RuTi (Pm-3m, #221), Os diffusion via vacancies, replacing ruthenium, with a ruthenium-site vacancy as its partner by r²SCAN (remark: not checked against measurements; activation energies built on it missed their lab check) → activation energy for migration in three dimensions 5.24 eV, E_saddle,max (solute hops) − E_min (solute–vacancy pair) 5.24 eV
reaction Co(iPr-amd)2(g) + 9/10 (CH3)3CNH2(g) → Co(s) + 9/10 CH3C(CH2)NH2(g) + 39/10 CH3CH2CH3(g) + 6/5 CHCNH2(g) + 14/5 HCN(g), iPr-amd: N,N'-diisopropylacetamidinate by ωB97M-V with measured sublimation enthalpies (remark: this method missed its lab check) → enthalpy change of the reaction at 298 K 5.24 eV
Ta at the Cu(001)/TiN(001) coincidence interface, preferred site, area per solute 0.83 nm², surface cell ratio 13:9, relative rotation 33.7°, residual TiN strain 1.5% / 1.5% by r²SCAN (remark: an idealized interface, with no sites tried inside the TiN) → shortest Ta-N distance from the solute 2.04 angstrom, shortest Ta-Cu distance from the solute 2.53 angstrom, Ta solute charge from Bader analysis 1.21 e, Ta solute Voronoi volume 13.5 Å3
bare tetragonal SrTiO3(001), TiO2-ended, ordered monolayer of the carboxylic acid C9H18O2 (R-COOH → RCOO* + H*, R = octyl, H* on a surface anion), packing density 4.95 molecules/nm², 3 per supercell by rev-vdW-DF2 (remark: this kind of calculation missed its lab check) → monolayer height, measured from the uncoated surface's highest atom to the molecules' highest atom with H omitted 11.3 angstrom
clean Ge(001)-(2×1) apart from the reaction site, reaction GeH3* → GeH2* + H* (decomposition of an adsorbed fragment; the group's H moves to a surface Ge atom that is three or more bonds from its site) at the two atoms of one dimer (Ge-GeH3 and Sn-H), 2.56 nm² simulation cell by RPBE//r²SCAN+rVV10 (remark: not checked against measurements) → ΔrE 0.71 eV, reaction energy to the product at the most stable site found -0.15 eV
bare Ir(111), ordered monolayer of the carboxylic acid C7H6O2 (R-COOH → RCOO* + ½ H2, R = phenyl) by r²SCAN+rVV10 on rev-vdW-DF2 geometries (remark: not checked against measurements; a thicker slab probably binds a little more strongly; a small difference, which magnifies errors) → ΔE_rxn per additional molecule for a coverage change from 3.93 to 4.49 nm⁻² (exothermic if negative) -0.9 eV, ΔE_rxn per additional molecule for a coverage change from 4.49 to 5.24 nm⁻² (exothermic if negative) -1.3 eV
bare, unpassivated NiSi(010) (space group No. 62, Pnma setting, b shortest), surface Ni atom (bonded to 5 Si, and to Cl of the adsorbate; 0.2 Å above the adsorbate-free surface's top heavy atom) beside reacted WCl5 (split into Cl4W (on Ni and Si) and Cl (on Si)), θ = 0.89 nm⁻² by r²SCAN on r²SCAN+rVV10 geometries (remark: the thin slab distorts; the surface is metastable, as it has a lower form; other products may be lower) → Bader charge on Ni in the ground state -0.04 e, Bader charge of Ni with the core hole (hole charge included) 0.24 e
MeOH adsorbed on AlN(0001), with three F for every four top Al atoms, coverage 1.00 per nm², intact by r²SCAN+rVV10 (remark: the slab has an unscreened polarization field; a bond of the surface opens) → shortest interfacial O-Al bond, adsorbate O to substrate Al 1.84 angstrom, shortest donor-H-to-acceptor distance in O-H···F hydrogen bonds from the adsorbate 1.63 angstrom, largest Δr(C–O) upon adsorption 0.039 angstrom, largest Δr(O–H) upon adsorption 0.031 angstrom, largest Δr(C–H) upon adsorption -0.009 angstrom
the gas-phase abstraction Ru(cod)(CO)3 + OH → Ru(cyclo[CH2CH2CHCHCH2CHCHCH])(CO)3 + H2O, cod: 1,5-cyclooctadiene by r²SCAN-D4//ωB97X-D3(BJ) (remark: the same calculation in ωB97M-V missed its lab check on transition metals' reaction enthalpies) → H(products) − H(reactants) at 298 K -141.7 kJ mol⁻¹
metathesis reaction SnH₃(CH₃) + BH₃ → SnH₄ + BH₂CH₃ in the gas phase by ωB97X-D3(BJ) → molar activation entropy from infinitely separated reactants along the singlet reaction path at 1 bar and 298 K -140.9 J/(mol K), zero-point vibrational energy contribution to the enthalpy of activation from separated reactants along the singlet path 13.6 kJ mol⁻¹
amorphous 1:3:6 indium-gallium-zinc oxide, Zn atom (bonded to 4 O; 3.62 Å from the defect) at interstitial H (charge +1; as a hydroxyl; nearest metals Ga at 2.4 Å, Ga at 2.5 Å, Zn at 2.8 Å, In at 3.4 Å and Zn at 3.5 Å) by r²SCAN (remark: not checked against measurements; a learned potential made the glass; without the cell's charged background, about 0.2 eV higher per unit of positive charge; with the core hole its sign may differ) → initial-state Zn 1s core-level binding energy shift relative to the Zn average in the defect-free film -0.16 eV, initial-state ΔBE(Zn 1s) vs. the same atom without the defect 0.06 eV
anatase TiO₂ (I41/amd) doped with H on 1.56% of the O sites (9.1×10²⁰ cm⁻³), without spin-orbit coupling, periodic arrangement of neutral dopant atoms, undoped bulk r2SCAN cell dimensions by TASK on r²SCAN geometries (remark: the same calculation in HSE06 missed its lab check) → Fermi energy referenced to the VBM 3.378 eV, electron optical mass 0.970 mₑ, plasma energy Ep without background dielectric screening 1.14 eV
Ni₂Al₃ (P-3m1, #164), one S atom captured by the Ni monovacancy, S coordinated by 7 Al by r²SCAN → ħω_min of the three S normal modes (frozen host) 25 meV, energy quantum of the second-highest of the three localised sulfur vibrations with the host held fixed 25 meV, ħω_max of the three S modes (fixed host) 44 meV
protolytic elimination of HCl from WCl₅I + HI to form WCl₄I₂ in the gas phase by ωB97X-D3(BJ) → molar activation entropy from infinitely separated reactants along the singlet reaction path at 1 bar and 298 K -148.7 J/(mol K), zero-point vibrational energy contribution to the enthalpy of activation from separated reactants along the singlet path 0.5 kJ mol⁻¹
amorphous 5:1:6 indium-gallium-zinc oxide, O atom (bonded to 2 In and 1 Zn; 3.56 Å from the defect) at interstitial H (charge +1; as a hydroxyl; nearest metals Ga at 2.4 Å, In at 2.6 Å, Zn at 2.9 Å, In at 3.1 Å and In at 3.2 Å) by HSE06 on r²SCAN geometries (remark: such values missed their lab check; a learned potential made the glass) → ¹⁷O quadrupolar coupling constant C_Q 4.92 MHz
amorphous In-Ga oxide (In:Ga = 1:5), 108 O atoms, defect-free, quenched sample 8 by r²SCAN (remark: such values missed their lab check; a learned potential made the glass) → mean absolute C_Q(¹⁷O) (all sites) 4.91 MHz, ¹⁷O QCC C_Q (mean magnitude over the 94 oxygen atoms coordinated to 3 metal centers) 5.20 MHz, ¹⁷O QCC C_Q (mean magnitude over the 12 oxygen atoms coordinated to 4 metal centers) 2.48 MHz